Computed values

r2SCANh run on La20Ag3AuS32 (I-4) finished: magnetic moment per atom = 0.00 μB/atom
r2SCAN run on Na3B5O8S (P21/c), (100) surface finished: IP = 4.59 eV
r2SCAN+rVV10 run on ordered Mg0.25Cd0.75Se (I-42m) finished: density ρ = 5.06 g cm⁻³, energy relative to competing phases = 7 meV/atom, cohesive energy per atom = 2.98 eV per atom
r2SCAN run on PdGeS (Pca21) finished: r2SCAN-calculated ε_inf = 21.51
r2SCAN run on Lu2Se (P63/mmc), (10-12) surface finished: surface energy γ = 1.00 J/m²
r2SCAN run on ordered NiGe0.75Si0.25 (P21/m), (011) surface, without spin polarization finished: work function Φ = 4.68 eV
r2SCAN run on RbGdPdO3 (C2/m) (remark: the magnetic order is undecided) finished: magnetic moment per atom = 1.17 μB/atom
r2SCAN+rVV10 run on NaTlS3 (Cm) finished: atomic volume = 25.2 Å^3/atom
r2SCAN run on Mg5ZnO6 (C2/m) finished: atomic volume = 9.4 Å^3/atom
r2SCAN+rVV10 run on SrNdCuS3 (Pnma), (101) surface (remark: about 1.0 eV less on a face of like energy; 4f levels left out) finished: electron affinity Eea calculated with a semilocal XC functional = 4.34 eV, semilocal ionisation potential IP = E_vac − EV = 5.73 eV
r2SCAN run on ZrMnSb (P4/nmm) finished: density ρ = 7.41 g cm⁻³, energy relative to competing phases = 27 meV/atom, cohesive energy per atom = 4.34 eV per atom, Fermi-level density of states = 0.50 per eV per atom
r2SCAN run on PaTiTc2 (Fm-3m), (211) surface finished: work function Φ = 3.44 eV
r2SCAN run on LaScCu4 (P6/mmm), (0001) surface finished: work function Φ = 2.29 eV
r2SCAN run on YFe10Si2 (C2/m) finished: magnetic moment per atom = 1.86 μB/atom [experiment: YFe10Si2 (ThMn12 type, I4/mmm): saturation moment per atom 1.082 μB (77 K)]
r2SCAN run on MgVSi2O6 (C2/c) finished: bulk modulus B0 = 130 GPa
r2SCAN run on Al2SiS (I-42d), (110) surface finished: IP = 5.32 eV
r2SCAN run on Zr2Cu2In (P42/mnm), (101) surface finished: work function Φ = 4.13 eV
PBEsol run on PrAl2Si2 (P-3m1) finished: bulk modulus B0 = 80 GPa
r2SCAN run on InB3O6 (Ibam), (011) surface finished: IP = 8.49 eV
HSEsol run on CoTi7(CO3)16 (P-1) (remark: the magnetic order is undecided) finished: largest atom-resolved magnetic moment = 3.21 Bohr magnetons, magnetization = 0.07 T
r2SCAN+rVV10 run on AgCd8Sb15 (C2) finished: atomic volume = 31.0 Å^3/atom
r2SCAN run on LaPd3O4 (Pm-3n), neutral vacant oxygen site finished: change in total cell magnetization due to one vacancy = 0.00 Bohr magnetons
the RPA on the volume (on r2SCAN's orbitals) run on NiAs-type scandium monotelluride (P63/mmc) finished: volume in the random-phase approximation = 25.36 Å^3/atom
r2SCAN run on Hg3Bi4Sb2 (C2/c) finished: atomic volume = 33.0 Å^3/atom